{"compound": "hexagonal YbGaC3 (ytterbium gallium carbide)", "space_group": "P6/mmm", "method": "r2SCAN meta-GGA", "magnetic moment [μ_B/atom]": 0.0}
{"compound": "orthorhombic CsBaP (cesium barium phosphide)", "space_group": "Pbcn", "method": "r²SCAN+rVV10", "magnetic moment [μ_B/atom]": 0.0}
{"compound": "rhombohedral Li2Y4Sc2N7 (lithium yttrium scandium nitride)", "space_group": "R-3m", "method": "r2SCAN meta-GGA", "magnetic moment [μ_B/atom]": 0.0}
{"compound": "monoclinic HNdO2", "space_group": "P21", "method": "r²SCAN+rVV10", "remark": "4f moments left out", "magnetic moment [μ_B/atom]": 0.0}
{"compound": "monoclinic Ti3Be7Si2 (titanium beryllium silicide)", "space_group": "C2/m", "method": "r2SCAN meta-GGA", "magnetic moment [μ_B/atom]": 0.0}
{"compound": "Ti3GaC4", "space_group": "Pm-3m", "method": "r2SCAN meta-GGA", "magnetic moment [μ_B/atom]": 0.0}
{"compound": "cubic intermetallic PdBe2", "space_group": "Fd-3m", "method": "DFT-LDA", "magnetic moment [μ_B/atom]": 0.0}
{"compound": "tetragonal Mg4HgS5 (magnesium mercury sulfide)", "space_group": "I4/m", "method": "r2SCAN meta-GGA", "magnetic moment [μ_B/atom]": 0.0}
{"compound": "rhombohedral F3H4NPb", "space_group": "R3c", "method": "optB86b-vdW", "magnetic moment [μ_B/atom]": 0.0}
{"compound": "trigonal Li2Ag2ScTe4 (lithium silver scandium telluride)", "space_group": "P-3m1", "method": "optB86b-vdW", "magnetic moment [μ_B/atom]": 0.0}
{"compound": "rhombohedral YBiSe2 (yttrium bismuth selenide)", "space_group": "R-3m", "method": "r²SCAN+rVV10", "magnetic moment [μ_B/atom]": 0.0}
{"compound": "tetragonal KO12Sr3Ta2Ti2", "space_group": "P-4m2", "method": "r2SCAN meta-GGA", "magnetic moment [μ_B/atom]": 0.0}